First-principles data

- Fe8Al3 (R-3m, rhombohedral): r2SCAN+rVV10 ΔHf -0.14 eV/atom
- Sm2NiMnO6 (P21/c, monoclinic): r²SCAN bulk modulus K 189 GPa
- CuCd2GaS4 (Cm): the study of doping limits (r2SCAN, against HSE06's band edges) upper limit of the Fermi level under n-type doping, measured down from the CBM 0.41 eV, E_pin(p-type) − E_VBM 0.23 eV, lower of the two doping limits, each measured into the gap from its band edge 0.23 eV
- CsCl-type CoGa(110): r²SCAN H adsorption energy (r2SCAN) -0.38 eV, S adsorption energy (r2SCAN) -1.46 eV, E_ads(H) − E_ads(S) (r2SCAN) 1.07 eV